Formula; Symmetry; Method; Total magnetic moment per atom [Bohr magnetons per atom]; experiment
BaOsF6; R-3m, no. 166; PBEsol+SOC; 0.18; -
CaSc2FeSe6; R-3; WC; 0.36; -
Ba6Cu5O15; R32, no. 155; PBEsol; 0.27; -
rhombohedral BiFeO3; R3c, no. 161; LMBJ; 0.00; BiFeO3 (perovskite): saturation moment per atom 0.01 μB (in a saturating field, 5 K, weak ferromagnetism of canted antiferromagnet, epitaxial film, SQUID magnetometry)